Calculated properties

excess Y atom dissolved in OSG (SiCOH) with 1 methyl : 3 Si, EF − E_VBM = Eg/2 | PBEsol on r2SCAN geometries (remark: not checked against measurements; the glass is a bond-switching model; a higher charge may be more stable) | most stable charge state 1 e
additional lithium atom in the amorphous HfO2 matrix, EF − E_VBM = Eg/2 | HSE06 on r2SCAN geometries (remark: not checked against measurements; a learned potential made the glass) | most stable charge state 1 e
additional nickel atom in the amorphous Y2Si2O7 matrix, EF − E_VBM = Eg/2 | PBEsol on r2SCAN geometries (remark: not checked against measurements; a learned potential made the glass) | most stable charge state 1 e
an extra Ti atom in porous organosilicate glass (SiCOH) with two methyl groups to three Si, Fermi level at mid-gap | HSE06 on r2SCAN geometries (remark: not checked against measurements; the glass is a bond-switching model; a higher charge may be more stable) | most stable charge state 1 e
an extra Au atom in hydrogenated amorphous silicon nitride (SiN:H) with 20% H, Fermi level at mid-gap | r2SCAN+rVV10 on r2SCAN geometries (remark: not checked against measurements; the glass is a bond-switching model; no lower charge was tried) | most stable charge state -1 e
cubic gallium antimonide [F-43m], H interstitial at the Ga-core 90° Shockley partial dislocation, Burgers vector 1/6⟨112⟩, line along ⟨110⟩, glide plane (111), core structure: glide set, with the double-period reconstruction, one defect per 17.3 Å of line | HSE06 on r2SCAN geometries (remark: not checked against measurements; an electronic state is unsure) | most stable charge state (at the core, Fermi level at mid-gap) 1 e | most stable charge state (in the bulk, Fermi level at mid-gap) 1 e | transition level above the bulk valence band (+1/-1, in the bulk) 0.49 eV
additional Pt atom in organosilicate glass (SiCOH) with a 25% fraction of CH2 bridging groups, EF − E_VBM = Eg/2 | r²SCAN (remark: not checked against measurements; the glass is a bond-switching model) | most stable charge state 0.00 e
additional strontium atom in the amorphous La2O3 matrix, EF − E_VBM = Eg/2 | PBEsol on r2SCAN geometries (remark: not checked against measurements; a learned potential made the glass; this method may prefer other sites) | most stable charge state 2 e
additional silver atom in the amorphous HfSiO4 matrix, EF − E_VBM = Eg/2 | HSE06 on r2SCAN geometries (remark: not checked against measurements; a learned potential made the glass) | most stable charge state 1 e
cubic cadmium telluride [F-43m], N_Te at the Te core of the 30° Shockley partial dislocation, b = 1/6⟨112⟩, ξ ∥ ⟨110⟩, slip plane (111), lowest-energy core configuration found, one defect every 18.5 Å along the line | HSE06 on r2SCAN geometries (remark: not checked against measurements) | most stable charge state (at the core, Fermi level 57% of the way up the gap) 1 e | most stable charge state (in the bulk, Fermi level 57% of the way up the gap) -1 e
cubic gallium arsenide [F-43m], substitutional Sb on the As site at the As core of the undissociated 60° dislocation, Burgers vector 1/2⟨110⟩, line along ⟨110⟩, glide plane (111), core structure: glide set, with a 5/7 ring and a single period, one defect per 16.0 Å of line | HSE06 on r2SCAN geometries (remark: not checked against measurements) | most stable charge state (at the core, Fermi level at mid-gap) 0.00 e | most stable charge state (in the bulk, Fermi level at mid-gap) 0.00 e | transition level above the bulk valence band (+2/0, at the core) 0.42 eV
extra Mg atom in borosilicate glass with four B to 15 Si, EF − E_VBM = Eg/2 | PBEsol on r2SCAN geometries (remark: not checked against measurements; the glass is a bond-switching model) | most stable charge state 2 e
additional nickel atom in the amorphous LaAlO3 matrix, EF − E_VBM = Eg/2 | PBEsol on r2SCAN geometries (remark: not checked against measurements; a learned potential made the glass) | most stable charge state 0.00 e
one extra Ir atom in amorphous SiC:H containing 42% H, EF − E_VBM = Eg/2 | DD-PBE0 on r2SCAN geometries (remark: not checked against measurements; the glass is a bond-switching model; no lower charge was tried) | most stable charge state -1 e
one extra Ti atom in 7% F fluorosilicate glass (SiOF), EF − E_VBM = Eg/2 | PBEsol on r2SCAN geometries (remark: not checked against measurements; the glass is a bond-switching model) | most stable charge state 1 e
an extra Ge atom in amorphous AlN, Fermi level at mid-gap | DD-PBE0 on r2SCAN geometries (remark: not checked against measurements; a learned potential made the glass; no lower charge was tried) | most stable charge state 2 e
an extra Y atom in amorphous Zr2Al2O7, Fermi level at mid-gap | HSE06 on r2SCAN geometries (remark: not checked against measurements; a learned potential made the glass) | most stable charge state 3 e
AlN [P63mc], O on N's site at the threading screw (c-type) dislocation, Burgers vector [0001], line along [0001], lowest core structure found, one defect per 10.0 Å of line | HSE06 on r2SCAN geometries (remark: not checked against measurements) | most stable charge state (at the core, Fermi level at mid-gap) 1 e | most stable charge state (in the bulk, Fermi level at mid-gap) 1 e | transition level above the bulk valence band (+1/-1, at the core) 3.35 eV | transition level above the bulk valence band (+1/-1, in the bulk) 5.13 eV
additional nickel atom in the amorphous Hf2Si2O5N2 matrix, EF − E_VBM = Eg/2 | HSE06 on r2SCAN geometries (remark: not checked against measurements; a learned potential made the glass) | most stable charge state 1 e
cubic gallium phosphide [F-43m], As_Ga substitutional defect in the Ga core of a pure-edge Lomer dislocation, Burgers vector 1/2⟨110⟩, line along ⟨110⟩, glide plane (001), core structure: 5/7 ring, one defect per 15.4 Å of line | HSE06 on r2SCAN geometries (remark: not checked against measurements; the crystal between the cell's cores is strongly sheared) | most stable charge state (at the core, Fermi level at mid-gap) 2 e | most stable charge state (in the bulk, Fermi level at mid-gap) 1 e | transition level above the bulk valence band (+2/+1, in the bulk) 0.80 eV | transition level above the bulk valence band (+1/0, in the bulk) 1.19 eV | transition level above the bulk valence band (0/-1, in the bulk) 2.19 eV
additional molybdenum atom in the amorphous SrTiO3 matrix, EF − E_VBM = Eg/2 | r2SCAN+rVV10 on r2SCAN geometries (remark: not checked against measurements; a learned potential made the glass) | most stable charge state 4 e